Relaxed structures from a DFT study of Co substituting for Si at the (113) twin boundary in C54 TiSi2

They can include metastable forms and reference structures, such as a clean host or a free molecule. Learned potentials proposed many of the starting structures, and made any amorphous part.

A periodic cell (1 Co, 95 Si and 48 Ti atoms), relaxed in r2SCAN with the first 20 atoms held:
144
Lattice="9.5151 0 0 3.6002 7.5218 0 0 0 28.5201" pbc="T T T"
Si 4.846 6.03 0.62
Si 9.604 6.03 0.62
Si 2.332 2.714 0.798
Si 7.089 2.714 0.798
Si 7.17 7.119 0.988
Si 11.927 7.119 0.988
Ti 4.736 3.611 1.325
Ti 9.494 3.611 1.325
Ti 1.089 0.76 1.959
Ti 5.847 0.76 1.959
Si 5.851 3.106 26.731
Si 10.609 3.106 26.731
Si 4.641 5.986 26.879
Si 9.398 5.986 26.879
Ti 3.598 1.864 27.319
Ti 8.355 1.864 27.319
Si 1.187 0.91 28.019
Si 5.945 0.91 28.019
Ti 2.397 4.916 28.019
Ti 7.155 4.916 28.019
Si 7.086 4.87 2.135
Si 11.843 4.87 2.138
Si 3.509 1.909 2.772
Si 8.268 1.908 2.771
Si 4.758 5.929 3.019
Si 9.519 5.929 3.019
Si 5.896 3.087 3.522
Si 10.654 3.085 3.527
Ti 7.1 7.067 3.671
Ti 11.857 7.066 3.675
Ti 3.488 4.181 4.327
Ti 8.246 4.182 4.322
Si 1.074 0.734 4.505
Si 5.83 0.737 4.502
Si 10.629 5.347 5.144
Si 5.873 5.351 5.138
Si 3.508 1.831 5.287
Si 8.265 1.833 5.286
Si 3.527 6.458 5.869
Si 8.285 6.463 5.861
Ti 5.855 2.985 6.062
Ti 10.616 2.98 6.071
Ti 2.267 0.093 6.666
Ti 7.025 0.089 6.658
Si 3.44 4.144 6.876
Si 8.204 4.153 6.863
Si 9.37 1.243 7.455
Si 4.614 1.252 7.455
Si 5.87 5.254 7.631
Si 10.636 5.252 7.645
Si 2.292 2.356 8.233
Si 7.059 2.361 8.197
Ti 3.46 6.41 8.421
Ti 8.219 6.42 8.409
Ti 4.642 3.508 9.032
Ti 9.393 3.513 9.027
Si 2.212 0.04 9.219
Si 6.952 0.062 9.204
Si 6.985 4.684 9.794
Si 11.731 4.657 9.835
Si 4.65 1.146 9.977
Si 9.408 1.146 9.973
Si 4.677 5.771 10.574
Si 9.422 5.795 10.567
Ti 6.952 2.336 10.729
Ti 2.245 2.297 10.798
Ti 11.778 6.893 11.327
Ti 7.03 6.937 11.368
Si 4.594 3.478 11.619
Si 9.334 3.532 11.588
Si 1.041 0.5 12.171
Si 5.745 0.58 12.18
Si 7.014 4.578 12.299
Si 2.298 4.509 12.42
Si 8.29 1.606 12.62
Si 3.454 1.82 13.009
Ti 4.561 5.681 13.127
Ti 9.258 5.748 13.144
Ti 10.505 2.711 13.72
Ti 5.986 2.756 13.729
Si 11.619 6.799 13.75
Si 6.794 6.96 13.859
Si 1.039 0.238 14.855
Si 8.37 1.49 14.906
Si 6.185 4.884 14.992
Si 10.866 4.87 14.992
Si 5.31 0.742 15.12
Co 2.92 1.372 15.169
Ti 3.763 3.765 15.561
Ti 8.517 3.85 15.698
Ti 12.219 6.691 16.185
Si 1.417 2.703 16.328
Ti 7.477 6.623 16.302
Si 6.202 2.66 16.392
Si 4.978 5.554 16.989
Si 9.791 5.597 17.042
Si 3.764 1.524 17.245
Si 8.41 1.519 17.282
Si 2.579 4.405 17.743
Ti 1.362 0.416 17.844
Si 7.321 4.433 17.821
Ti 6.086 0.426 17.938
Ti 9.722 3.307 18.525
Ti 4.945 3.327 18.564
Si 12.105 6.753 18.739
Si 7.339 6.785 18.792
Si 2.564 2.154 19.327
Si 7.296 2.159 19.398
Si 4.893 5.685 19.512
Si 9.652 5.654 19.535
Si 9.648 1.044 20.069
Si 4.867 1.063 20.112
Ti 2.532 4.524 20.303
Ti 7.271 4.53 20.337
Ti 6.108 7.44 20.901
Ti 10.873 7.434 20.884
Si 4.912 3.381 21.115
Si 9.677 3.368 21.093
Si 3.745 6.292 21.678
Si 8.5 6.3 21.687
Si 2.448 2.283 21.866
Si 7.21 2.269 21.887
Si 6.032 5.185 22.449
Si 10.796 5.179 22.43
Ti 9.607 1.128 22.638
Ti 4.844 1.13 22.657
Ti 8.431 4.043 23.246
Ti 3.667 4.045 23.254
Si 6.085 7.501 23.446
Si 10.844 7.492 23.438
Si 6.058 2.889 24.067
Si 10.822 2.884 24.056
Si 3.615 6.416 24.2
Si 8.375 6.412 24.204
Si 3.596 1.788 24.778
Si 8.357 1.784 24.772
Ti 6.027 5.24 24.982
Ti 10.786 5.238 24.978
Ti 1.237 0.688 25.583
Ti 5.997 0.688 25.581
Si 3.634 4.052 25.827
Si 8.394 4.05 25.823
Si 7.175 7.056 26.367
Si 11.93 7.054 26.367

A periodic cell (1 Co, 95 Si and 48 Ti atoms), relaxed in r2SCAN with the first 20 atoms held:
144
Lattice="9.5151 0 0 3.6002 7.5218 0 0 0 28.5201" pbc="T T T"
Si 4.846 6.03 0.62
Si 9.604 6.03 0.62
Si 2.332 2.714 0.798
Si 7.089 2.714 0.798
Si 7.17 7.119 0.988
Si 11.927 7.119 0.988
Ti 4.736 3.611 1.325
Ti 9.494 3.611 1.325
Ti 1.089 0.76 1.959
Ti 5.847 0.76 1.959
Si 5.851 3.106 26.731
Si 10.609 3.106 26.731
Si 4.641 5.986 26.879
Si 9.398 5.986 26.879
Ti 3.598 1.864 27.319
Ti 8.355 1.864 27.319
Si 1.187 0.91 28.019
Si 5.945 0.91 28.019
Ti 2.397 4.916 28.019
Ti 7.155 4.916 28.019
Si 2.341 4.867 2.135
Si 7.098 4.869 2.132
Si 3.518 1.898 2.764
Si 8.276 1.897 2.764
Si 4.779 5.923 3.016
Si 9.537 5.924 3.014
Si 5.915 3.076 3.51
Si 10.675 3.073 3.514
Ti 7.123 7.056 3.669
Ti 11.883 7.055 3.671
Ti 3.517 4.165 4.315
Ti 8.272 4.165 4.308
Si 1.105 0.718 4.499
Si 5.865 0.722 4.493
Si 5.907 5.328 5.131
Si 10.666 5.324 5.125
Si 3.546 1.816 5.274
Si 8.308 1.818 5.272
Si 8.329 6.437 5.843
Si 3.574 6.432 5.856
Ti 5.907 2.961 6.045
Ti 10.666 2.96 6.056
Ti 2.32 0.06 6.641
Ti 7.078 0.061 6.632
Si 8.256 4.126 6.846
Si 3.508 4.116 6.863
Si 4.673 1.212 7.421
Si 9.43 1.207 7.43
Si 5.941 5.219 7.629
Si 10.699 5.223 7.609
Si 2.366 2.315 8.191
Si 7.117 2.324 8.172
Ti 3.539 6.38 8.416
Ti 8.294 6.384 8.386
Ti 4.713 3.474 9.03
Ti 9.469 3.47 8.986
Si 2.293 0.002 9.195
Si 7.045 0.012 9.178
Si 2.306 4.615 9.775
Si 7.05 4.644 9.803
Si 4.744 1.1 9.925
Si 9.5 1.119 9.945
Si 9.533 5.72 10.503
Si 4.764 5.735 10.593
Ti 2.338 2.271 10.735
Ti 7.082 2.297 10.694
Ti 7.148 6.823 11.322
Ti 11.883 6.831 11.288
Si 9.442 3.444 11.547
Si 4.688 3.494 11.644
Si 1.179 0.483 12.095
Si 5.967 0.451 12.058
Si 2.31 4.487 12.305
Si 7.207 4.358 12.454
Si 3.732 1.506 12.632
Si 8.436 1.488 12.627
Ti 9.388 5.647 13.056
Ti 4.41 5.787 13.224
Ti 10.732 2.657 13.747
Ti 5.997 2.502 13.766
Si 6.956 6.608 13.757
Co 10.985 7.316 13.838
Si 11.08 5.02 14.766
Si 3.543 1.44 14.905
Si 8.499 1.504 14.907
Si 5.989 4.77 15.018
Si 1.216 0.346 15.241
Si 5.934 0.291 15.413
Ti 8.427 3.924 15.543
Ti 3.688 3.837 15.687
Ti 7.291 6.708 16.227
Ti 12.102 6.777 16.212
Si 6.072 2.606 16.391
Si 1.319 2.695 16.372
Si 4.884 5.622 17.026
Si 9.709 5.607 16.966
Si 3.615 1.562 17.295
Si 8.387 1.578 17.3
Si 7.255 4.433 17.759
Si 2.458 4.472 17.779
Ti 1.274 0.457 17.947
Ti 6.035 0.446 17.984
Ti 4.873 3.341 18.564
Ti 9.634 3.353 18.566
Si 7.278 6.781 18.765
Si 12.041 6.798 18.771
Si 2.47 2.196 19.394
Si 7.237 2.2 19.395
Si 4.827 5.695 19.532
Si 9.577 5.71 19.5
Si 4.798 1.081 20.116
Si 9.566 1.085 20.112
Ti 2.456 4.56 20.321
Ti 7.221 4.555 20.312
Ti 6.044 7.46 20.901
Ti 10.802 7.46 20.901
Si 4.854 3.399 21.114
Si 9.609 3.405 21.113
Si 3.689 6.316 21.689
Si 8.451 6.31 21.685
Si 2.407 2.298 21.888
Si 7.163 2.298 21.889
Si 5.988 5.2 22.441
Si 10.743 5.202 22.444
Ti 4.808 1.143 22.658
Ti 9.565 1.147 22.656
Ti 3.627 4.062 23.259
Ti 8.384 4.061 23.261
Si 6.052 7.509 23.445
Si 10.81 7.512 23.446
Si 6.022 2.901 24.067
Si 10.781 2.9 24.068
Si 3.59 6.429 24.207
Si 8.346 6.429 24.205
Si 3.569 1.796 24.781
Si 8.326 1.796 24.781
Ti 6.011 5.248 24.98
Ti 10.769 5.248 24.98
Ti 1.215 0.696 25.585
Ti 5.973 0.696 25.586
Si 3.622 4.057 25.829
Si 8.38 4.057 25.83
Si 7.162 7.056 26.372
Si 11.92 7.057 26.371

A periodic cell (1 Co, 95 Si and 48 Ti atoms), relaxed in r2SCAN with the first 20 atoms held:
144
Lattice="9.5151 0 0 3.6002 7.5218 0 0 0 28.5201" pbc="T T T"
Si 4.846 6.03 0.62
Si 9.604 6.03 0.62
Si 2.332 2.714 0.798
Si 7.089 2.714 0.798
Si 7.17 7.119 0.988
Si 11.927 7.119 0.988
Ti 4.736 3.611 1.325
Ti 9.494 3.611 1.325
Ti 1.089 0.76 1.959
Ti 5.847 0.76 1.959
Si 5.851 3.106 26.731
Si 10.609 3.106 26.731
Si 4.641 5.986 26.879
Si 9.398 5.986 26.879
Ti 3.598 1.864 27.319
Ti 8.355 1.864 27.319
Si 1.187 0.91 28.019
Si 5.945 0.91 28.019
Ti 2.397 4.916 28.019
Ti 7.155 4.916 28.019
Si 2.347 4.869 2.133
Si 7.105 4.869 2.133
Si 3.523 1.9 2.766
Si 8.279 1.901 2.768
Si 4.789 5.929 3.017
Si 9.548 5.927 3.018
Si 5.925 3.079 3.513
Si 10.681 3.08 3.514
Ti 7.136 7.059 3.669
Ti 11.893 7.059 3.67
Ti 3.526 4.17 4.309
Ti 8.285 4.17 4.311
Si 1.123 0.727 4.497
Si 5.88 0.725 4.499
Si 5.925 5.332 5.129
Si 10.679 5.331 5.135
Si 3.57 1.821 5.273
Si 8.328 1.822 5.279
Si 3.59 6.445 5.843
Si 8.346 6.443 5.849
Ti 5.928 2.967 6.054
Ti 10.688 2.964 6.058
Ti 2.34 0.074 6.64
Ti 7.099 0.069 6.644
Si 3.52 4.128 6.848
Si 8.293 4.128 6.853
Si 4.696 1.219 7.434
Si 9.456 1.225 7.445
Si 5.969 5.244 7.617
Si 10.731 5.231 7.636
Si 2.39 2.335 8.208
Si 7.154 2.337 8.185
Ti 3.559 6.39 8.383
Ti 8.324 6.388 8.398
Ti 4.75 3.476 8.971
Ti 9.501 3.482 9.009
Si 2.318 0.028 9.188
Si 7.073 0.029 9.192
Si 2.342 4.628 9.825
Si 7.107 4.638 9.796
Si 4.76 1.121 9.954
Si 9.545 1.111 9.978
Si 4.789 5.723 10.463
Si 9.552 5.769 10.545
Ti 7.117 2.297 10.721
Ti 2.381 2.27 10.783
Ti 11.895 6.865 11.34
Ti 7.135 6.907 11.351
Si 4.711 3.387 11.511
Si 9.497 3.506 11.565
Si 5.896 0.546 12.079
Si 1.187 0.484 12.191
Si 7.254 4.52 12.409
Si 2.503 4.468 12.478
Si 8.47 1.572 12.653
Ti 4.822 5.568 12.926
Si 3.572 1.87 13.113
Ti 9.482 5.784 13.098
Ti 6.038 2.654 13.705
Ti 10.604 2.759 13.747
Si 12.263 6.758 13.81
Si 7.002 6.888 13.8
Si 8.178 1.48 14.919
Si 6.115 4.777 14.979
Si 10.814 4.902 15.038
Co 4.831 6.604 15.117
Si 5.897 0.406 15.255
Si 2.315 1.091 15.29
Ti 3.608 3.766 15.397
Ti 8.393 3.898 15.623
Si 5.978 2.62 16.342
Ti 7.331 6.673 16.26
Ti 11.937 6.781 16.274
Si 10.634 2.779 16.402
Si 4.775 5.543 17.078
Si 9.619 5.597 17.062
Si 3.659 1.554 17.203
Si 8.353 1.585 17.295
Si 2.452 4.425 17.719
Si 7.135 4.438 17.762
Ti 1.225 0.44 17.899
Ti 5.98 0.442 17.938
Ti 4.822 3.339 18.544
Ti 9.579 3.352 18.591
Si 7.212 6.782 18.765
Si 11.987 6.772 18.782
Si 2.451 2.169 19.326
Si 7.179 2.18 19.395
Si 4.778 5.693 19.542
Si 9.537 5.697 19.545
Si 4.755 1.073 20.108
Si 9.53 1.074 20.09
Ti 2.425 4.537 20.295
Ti 7.179 4.55 20.311
Ti 6.004 7.458 20.897
Ti 10.764 7.458 20.908
Si 4.824 3.388 21.106
Si 9.585 3.391 21.121
Si 3.645 6.301 21.692
Si 8.407 6.308 21.694
Si 2.377 2.3 21.866
Si 7.137 2.295 21.888
Si 5.956 5.195 22.438
Si 10.716 5.198 22.436
Ti 9.54 1.137 22.646
Ti 4.781 1.144 22.65
Ti 3.602 4.056 23.256
Ti 8.358 4.059 23.259
Si 6.031 7.509 23.44
Si 10.789 7.505 23.445
Si 6.002 2.895 24.067
Si 10.764 2.893 24.058
Si 3.573 6.424 24.207
Si 8.331 6.427 24.208
Si 3.55 1.795 24.779
Si 8.311 1.795 24.779
Ti 6 5.245 24.976
Ti 10.758 5.243 24.976
Ti 1.2 0.694 25.584
Ti 5.958 0.695 25.586
Si 3.617 4.056 25.828
Si 8.376 4.056 25.829
Si 7.154 7.055 26.371
Si 11.911 7.053 26.372

A periodic cell (1 Co, 95 Si and 48 Ti atoms), relaxed in r2SCAN with the first 20 atoms held:
144
Lattice="9.5151 0 0 3.6002 7.5218 0 0 0 28.5201" pbc="T T T"
Si 4.846 6.03 0.62
Si 9.604 6.03 0.62
Si 2.332 2.714 0.798
Si 7.089 2.714 0.798
Si 7.17 7.119 0.988
Si 11.927 7.119 0.988
Ti 4.736 3.611 1.325
Ti 9.494 3.611 1.325
Ti 1.089 0.76 1.959
Ti 5.847 0.76 1.959
Si 5.851 3.106 26.731
Si 10.609 3.106 26.731
Si 4.641 5.986 26.879
Si 9.398 5.986 26.879
Ti 3.598 1.864 27.319
Ti 8.355 1.864 27.319
Si 1.187 0.91 28.019
Si 5.945 0.91 28.019
Ti 2.397 4.916 28.019
Ti 7.155 4.916 28.019
Si 2.351 4.862 2.135
Si 7.11 4.863 2.133
Si 3.523 1.884 2.763
Si 8.283 1.882 2.758
Si 4.798 5.914 3.014
Si 9.559 5.914 3.015
Si 5.939 3.057 3.504
Si 10.695 3.057 3.51
Ti 7.148 7.038 3.67
Ti 11.906 7.037 3.67
Ti 3.543 4.137 4.303
Ti 8.301 4.141 4.298
Si 1.14 0.696 4.497
Si 5.892 0.698 4.495
Si 5.944 5.29 5.117
Si 10.697 5.291 5.124
Si 3.597 1.782 5.272
Si 8.343 1.79 5.263
Si 3.616 6.391 5.832
Si 8.372 6.4 5.835
Ti 5.949 2.923 6.046
Ti 10.715 2.92 6.057
Ti 2.371 0.022 6.633
Ti 7.125 0.018 6.624
Si 3.551 4.07 6.85
Si 8.319 4.08 6.836
Si 9.486 1.15 7.393
Si 4.724 1.168 7.439
Si 5.995 5.179 7.602
Si 10.768 5.178 7.623
Si 2.427 2.256 8.212
Si 7.186 2.27 8.158
Ti 3.603 6.318 8.375
Ti 8.353 6.332 8.379
Ti 4.795 3.398 8.979
Ti 9.542 3.401 8.973
Si 5.952 7.454 9.187
Si 10.706 7.486 9.17
Si 7.157 4.565 9.748
Si 2.395 4.529 9.797
Si 9.537 1.03 9.886
Si 4.811 1.047 10.006
Si 4.83 5.614 10.489
Si 9.597 5.675 10.463
Ti 7.158 2.223 10.69
Ti 2.451 2.168 10.78
Ti 11.921 6.749 11.333
Ti 7.182 6.788 11.334
Si 9.579 3.345 11.536
Si 4.772 3.319 11.551
Si 1.081 0.375 11.969
Si 5.901 0.489 12.173
Si 7.332 4.381 12.253
Si 2.628 4.269 12.46
Si 8.454 1.473 12.613
Ti 9.71 5.578 12.945
Ti 4.896 5.561 12.995
Co 2.378 0.191 13.697
Ti 10.702 2.556 13.758
Ti 6.073 2.716 13.779
Si 7.557 6.223 13.829
Si 12.113 6.383 13.8
Si 3.764 1.654 14.546
Si 8.252 1.535 14.885
Si 10.727 4.819 15.1
Si 5.924 0.46 15.187
Si 5.971 4.852 15.189
Si 1.048 0.4 15.403
Ti 3.59 3.98 15.52
Ti 8.345 4.017 15.543
Ti 11.879 6.833 16.25
Ti 7.183 6.883 16.221
Si 5.98 2.703 16.403
Si 10.712 2.703 16.394
Si 4.725 5.714 17.039
Si 9.516 5.692 17.04
Si 3.536 1.73 17.099
Si 8.284 1.656 17.293
Si 2.378 4.505 17.756
Si 7.137 4.527 17.755
Ti 5.934 0.525 17.936
Ti 1.183 0.53 17.959
Ti 4.788 3.416 18.564
Ti 9.549 3.412 18.568
Si 7.192 6.88 18.747
Si 11.952 6.852 18.766
Si 2.444 2.253 19.344
Si 7.142 2.253 19.393
Si 4.748 5.757 19.535
Si 9.502 5.759 19.533
Si 4.726 1.143 20.099
Si 9.49 1.142 20.113
Ti 2.392 4.607 20.304
Ti 7.143 4.616 20.302
Ti 5.977 7.512 20.89
Ti 10.734 7.511 20.897
Si 4.79 3.447 21.11
Si 9.551 3.447 21.11
Si 3.621 6.353 21.689
Si 8.379 6.356 21.685
Si 2.349 2.35 21.865
Si 7.113 2.343 21.886
Si 5.934 5.238 22.437
Si 10.691 5.239 22.437
Ti 4.759 1.184 22.646
Ti 9.52 1.182 22.649
Ti 3.579 4.092 23.26
Ti 8.338 4.093 23.261
Si 2.412 0.023 23.435
Si 7.17 0.02 23.438
Si 5.983 2.92 24.068
Si 10.746 2.919 24.063
Si 3.559 6.456 24.203
Si 8.318 6.458 24.201
Si 3.539 1.815 24.782
Si 8.297 1.815 24.782
Ti 5.991 5.268 24.971
Ti 10.748 5.267 24.971
Ti 1.19 0.708 25.584
Ti 5.948 0.709 25.585
Si 3.607 4.068 25.829
Si 8.365 4.068 25.828
Si 7.149 7.063 26.37
Si 11.907 7.061 26.373

A periodic cell (96 Si and 48 Ti atoms), relaxed in r2SCAN with the first 20 atoms held:
144
Lattice="9.5151 0 0 3.6002 7.5218 0 0 0 28.5201" pbc="T T T"
Si 4.846 6.03 0.62
Si 9.604 6.03 0.62
Si 2.332 2.714 0.798
Si 7.089 2.714 0.798
Si 7.17 7.119 0.988
Si 11.927 7.119 0.988
Ti 4.736 3.611 1.325
Ti 9.494 3.611 1.325
Ti 1.089 0.76 1.959
Ti 5.847 0.76 1.959
Si 5.851 3.106 26.731
Si 10.609 3.106 26.731
Si 4.641 5.986 26.879
Si 9.398 5.986 26.879
Ti 3.598 1.864 27.319
Ti 8.355 1.864 27.319
Si 1.187 0.91 28.019
Si 5.945 0.91 28.019
Ti 2.397 4.916 28.019
Ti 7.155 4.916 28.019
Si 2.351 4.862 2.133
Si 7.108 4.863 2.13
Si 3.524 1.885 2.76
Si 8.284 1.881 2.752
Si 4.794 5.914 3.01
Si 9.558 5.915 3.012
Si 5.938 3.056 3.5
Si 10.695 3.057 3.505
Ti 7.148 7.04 3.665
Ti 11.905 7.038 3.668
Ti 3.542 4.138 4.299
Ti 8.301 4.142 4.292
Si 1.139 0.696 4.493
Si 5.891 0.7 4.492
Si 5.944 5.289 5.099
Si 10.696 5.292 5.119
Si 3.596 1.785 5.268
Si 8.339 1.79 5.251
Si 3.616 6.389 5.83
Si 8.37 6.402 5.827
Ti 5.948 2.925 6.039
Ti 10.715 2.923 6.049
Ti 2.37 0.021 6.625
Ti 7.124 0.018 6.618
Si 3.543 4.07 6.847
Si 8.32 4.081 6.826
Si 9.489 1.148 7.371
Si 4.723 1.17 7.433
Si 5.968 5.182 7.571
Si 10.771 5.181 7.617
Si 7.186 2.264 8.141
Si 2.421 2.256 8.202
Ti 3.603 6.323 8.376
Ti 8.361 6.337 8.364
Ti 4.787 3.396 8.971
Ti 9.54 3.412 8.97
Si 5.96 7.446 9.178
Si 10.699 7.486 9.168
Si 7.142 4.554 9.651
Si 9.502 1.038 9.831
Si 2.386 4.544 9.799
Si 4.796 1.049 10.003
Si 4.832 5.589 10.492
Si 9.585 5.697 10.478
Ti 7.157 2.204 10.672
Ti 2.449 2.185 10.762
Ti 11.924 6.751 11.341
Ti 7.172 6.778 11.351
Si 9.601 3.369 11.534
Si 4.784 3.323 11.572
Si 1.083 0.365 11.873
Si 7.279 4.341 12.019
Si 5.833 0.548 12.214
Si 2.655 4.25 12.493
Si 8.481 1.48 12.607
Ti 4.933 5.564 13.022
Ti 9.671 5.645 12.975
Si 2.523 0.318 13.662
Ti 10.646 2.62 13.775
Ti 6.172 2.775 13.773
Si 12.127 6.378 13.802
Si 7.422 5.7 13.863
Si 3.973 1.739 14.647
Si 8.293 1.524 14.88
Si 5.993 0.386 15.095
Si 10.705 4.832 15.102
Si 5.918 4.778 15.327
Si 1.009 0.454 15.45
Ti 3.56 3.986 15.563
Ti 8.367 3.94 15.672
Ti 7.215 6.853 16.175
Ti 11.919 6.813 16.255
Si 6.061 2.63 16.438
Si 10.76 2.713 16.418
Si 9.535 5.689 17.049
Si 3.546 1.699 17.13
Si 4.699 5.702 17.102
Si 8.293 1.639 17.304
Si 2.381 4.505 17.787
Si 7.148 4.521 17.802
Ti 5.947 0.51 17.942
Ti 1.204 0.523 17.977
Ti 4.796 3.405 18.576
Ti 9.555 3.405 18.579
Si 7.201 6.867 18.733
Si 11.958 6.849 18.778
Si 7.157 2.243 19.41
Si 2.45 2.25 19.369
Si 9.509 5.755 19.549
Si 4.763 5.739 19.571
Si 4.74 1.135 20.104
Si 9.496 1.136 20.125
Ti 2.399 4.603 20.324
Ti 7.15 4.612 20.325
Ti 5.987 7.507 20.893
Ti 10.742 7.505 20.908
Si 4.798 3.437 21.122
Si 9.558 3.442 21.122
Si 3.622 6.353 21.703
Si 8.386 6.354 21.694
Si 2.353 2.341 21.879
Si 7.117 2.336 21.897
Si 5.939 5.233 22.449
Si 10.694 5.234 22.448
Ti 4.765 1.179 22.653
Ti 9.524 1.178 22.66
Ti 3.582 4.09 23.266
Ti 8.342 4.09 23.268
Si 2.416 0.019 23.44
Si 7.174 0.016 23.448
Si 5.984 2.918 24.076
Si 10.748 2.918 24.071
Si 3.563 6.453 24.211
Si 8.32 6.455 24.208
Si 3.542 1.812 24.785
Si 8.3 1.812 24.787
Ti 5.994 5.266 24.976
Ti 10.751 5.264 24.977
Ti 1.193 0.707 25.587
Ti 5.95 0.707 25.589
Si 3.608 4.067 25.833
Si 8.366 4.067 25.832
Si 7.15 7.063 26.375
Si 11.907 7.062 26.377

A periodic cell (1 Co, 95 Si and 48 Ti atoms), relaxed in r2SCAN with the first 20 atoms held:
144
Lattice="9.5151 0 0 3.6002 7.5218 0 0 0 28.5201" pbc="T T T"
Si 4.846 6.03 0.62
Si 9.604 6.03 0.62
Si 2.332 2.714 0.798
Si 7.089 2.714 0.798
Si 7.17 7.119 0.988
Si 11.927 7.119 0.988
Ti 4.736 3.611 1.325
Ti 9.494 3.611 1.325
Ti 1.089 0.76 1.959
Ti 5.847 0.76 1.959
Si 5.851 3.106 26.731
Si 10.609 3.106 26.731
Si 4.641 5.986 26.879
Si 9.398 5.986 26.879
Ti 3.598 1.864 27.319
Ti 8.355 1.864 27.319
Si 1.187 0.91 28.019
Si 5.945 0.91 28.019
Ti 2.397 4.916 28.019
Ti 7.155 4.916 28.019
Si 2.347 4.865 2.137
Si 7.102 4.864 2.138
Si 3.521 1.889 2.765
Si 8.277 1.892 2.767
Si 4.792 5.917 3.018
Si 9.546 5.919 3.016
Si 5.926 3.064 3.517
Si 10.683 3.066 3.513
Ti 7.137 7.044 3.678
Ti 11.896 7.047 3.672
Ti 3.529 4.152 4.313
Ti 8.285 4.154 4.314
Si 1.121 0.71 4.5
Si 5.881 0.706 4.503
Si 5.921 5.308 5.137
Si 10.683 5.31 5.119
Si 3.575 1.798 5.278
Si 8.329 1.8 5.279
Si 3.592 6.419 5.85
Si 8.349 6.415 5.859
Ti 5.929 2.937 6.064
Ti 10.687 2.942 6.055
Ti 2.344 0.037 6.64
Ti 7.099 0.043 6.652
Si 3.531 4.103 6.856
Si 8.279 4.097 6.859
Si 4.695 1.181 7.444
Si 9.454 1.191 7.44
Si 5.979 5.199 7.638
Si 10.702 5.204 7.598
Si 2.401 2.284 8.173
Si 7.154 2.29 8.198
Ti 8.335 6.35 8.417
Ti 3.571 6.358 8.397
Ti 4.755 3.43 9.004
Ti 9.497 3.45 9.006
Si 5.916 7.503 9.19
Si 10.7 7.485 9.227
Si 2.326 4.594 9.701
Si 7.107 4.606 9.828
Si 4.804 1.052 9.974
Si 9.526 1.068 9.958
Si 4.794 5.713 10.536
Si 9.547 5.715 10.599
Ti 2.346 2.218 10.706
Ti 7.115 2.254 10.736
Ti 7.14 6.801 11.335
Ti 11.922 6.804 11.397
Si 4.801 3.419 11.564
Si 9.481 3.439 11.579
Si 2.504 4.332 12.072
Si 1.162 0.446 12.197
Si 5.991 0.414 12.213
Si 7.285 4.407 12.546
Si 3.73 1.508 12.61
Si 8.496 1.547 12.64
Ti 4.714 5.617 13.093
Ti 9.54 5.622 13.245
Ti 10.802 2.716 13.703
Ti 5.931 2.604 13.764
Si 7.135 6.638 13.76
Si 11.88 5.356 14.07
Si 3.568 1.47 14.877
Si 8.244 1.454 14.882
Si 1.082 0.319 15.03
Si 6.04 4.793 15.064
Si 6.017 0.313 15.197
Ti 8.363 3.902 15.544
Ti 3.73 3.844 15.658
Co 10.767 4.43 15.801
Ti 7.246 6.75 16.209
Ti 11.992 6.789 16.193
Si 1.294 2.366 16.298
Si 6.043 2.616 16.378
Si 4.826 5.662 17.012
Si 9.512 5.745 16.986
Si 3.566 1.585 17.278
Si 8.343 1.617 17.273
Si 2.466 4.567 17.748
Si 7.212 4.476 17.759
Ti 1.232 0.473 17.925
Ti 5.987 0.508 17.949
Ti 4.816 3.377 18.537
Ti 9.615 3.407 18.502
Si 11.97 6.837 18.741
Si 7.229 6.819 18.753
Si 2.426 2.229 19.368
Si 7.208 2.235 19.384
Si 4.792 5.726 19.523
Si 9.552 5.754 19.493
Si 4.762 1.112 20.102
Si 9.526 1.121 20.083
Ti 2.409 4.596 20.284
Ti 7.184 4.593 20.303
Ti 6.006 7.488 20.89
Ti 10.772 7.498 20.893
Si 4.818 3.428 21.092
Si 9.573 3.438 21.081
Si 3.652 6.337 21.68
Si 8.418 6.337 21.678
Si 2.374 2.329 21.869
Si 7.13 2.33 21.88
Si 5.957 5.222 22.432
Si 10.716 5.222 22.429
Ti 4.777 1.17 22.645
Ti 9.537 1.172 22.636
Ti 8.362 4.081 23.248
Ti 3.605 4.077 23.251
Si 2.427 0.008 23.434
Si 7.186 0.009 23.436
Si 6.001 2.912 24.063
Si 10.761 2.91 24.059
Si 3.573 6.444 24.196
Si 8.326 6.447 24.197
Si 3.551 1.808 24.779
Si 8.311 1.807 24.776
Ti 5.997 5.26 24.97
Ti 10.754 5.259 24.967
Ti 1.2 0.702 25.583
Ti 5.958 0.704 25.583
Si 3.612 4.065 25.825
Si 8.37 4.065 25.823
Si 7.154 7.059 26.367
Si 11.912 7.06 26.366
